First-principles data

| crystal | space group | system | functional | remark | result | expt. |
|---|---|---|---|---|---|---|
| Zn₂SiO₄ | I4̄2m, no. 121 | (101)-oriented surface, t_film = 12.1 Å | SCAN | - | calculated smallest direct gap 3.370 eV | bulk Zn2SiO4 (willemite, R-3): band gap = 5.4 eV |
| Y₆PtIn₂ | P6̄2m, no. 189 | Ge_In center, site fraction 1/6 | HSE | - | density of states within about 0.4 eV of the Fermi level 0.950 states/eV per atom | - |
| MnTe₄ | P4/mcc, no. 124 | - | LDA | not the ground state | density of states within about 0.4 eV of the Fermi level 0.611 states/eV per atom; spin polarisation near the Fermi level 46.02 %; largest spin moment on one atom 3.543 μB | - |
| CaPtGe | Imm2 | - | PET-OMAD-S (machine-learned potential) | without LO-TO splitting | highest zone-center phonon frequency 230 cm⁻¹ | - |
| Au₂Cu | I4/mmm, no. 139 | (001)-oriented surface, t_film = 11.4 Å | r2SCAN+rVV10 | doubtful | density of states within about 0.2 eV of the Fermi level 0.244 states/eV per atom | - |
| MgCu3Zn2 | P63/mmc | (10-10) surface, 10.8 Å film | WC | doubtful: it includes the strain energy of another functional's geometry | surface energy 2.01 J/m² | - |
| monoclinic WO3 | P21/c | - | HSE | doubtful: it includes the strain energy of another functional's geometry | formation energy -2.12 eV per atom | formation enthalpy = -201.45 kcal/mol (298 K, yellow form) |
| RbAgO₂ | Cmcm, no. 63 | (100)-oriented surface, t_film = 7.0 Å | HSE | - | calculated smallest direct gap 2.493 eV | - |
| MgHfO3 | R-3 | neutral Mg vacancy, 70-atom cell, from the pure elements | r²SCAN | - | formation energy 9.98 eV | - |
| LaAgZn₂ | Pnma, no. 62 | (001)-oriented surface, t_film = 5.1 Å | HSE | - | calculated band gap 0.00 eV | - |
| Fe₂Co₃ | R3̄m, no. 166 | (101̄1)-oriented surface, t_film = 4.2 Å | LDA | not the ground state | density of states within about 0.2 eV of the Fermi level 1.164 states/eV per atom; spin polarisation near the Fermi level -61.91 %; largest spin moment on one atom 2.869 μB | - |
| MgY2GeO6 | R-3 | (11-20) surface, 5.4 Å film | HSE | - | electron affinity 2.41 eV | - |